Crystal	Symmetry	System	Method	Calculated band gap [eV]	experimental value
trigonal GST-147	-	-	GLLB-SC	0.3	GeSb4Te7 (amorphous): optical gap = 0.5 eV (film, optical transmission)
dicalcium germanide	Pnma	-0.5% (001) biaxial strain	HSE06@PBE	0.8	-
arsenic(III) iodide	-	atomically thin sheet, biaxially strained in plane by +1%	HSE06@PBE	2.9	-
SnSi7	Pmm2	-	PBE+D2	0.3	-
Ga4Se3S	P3m1	+2% biaxial strain in the (0001) plane, other dimensions held	LDA	0.4	-
InGaAl2N4	P3m1	-	HSE06	2.3	-
Ag5NiSn2	Pmm2	-	RPBE	0.0	-
wurtzite ZnO	P63mc	-	GW (G₀W₀@PBE)	2.1	band gap = 3.37 eV (300 K)